Task: estimate the r2SCAN result for AlCo2La6 (Immm, No. 71).
Answer: ΔH_f -0.12 eV per atom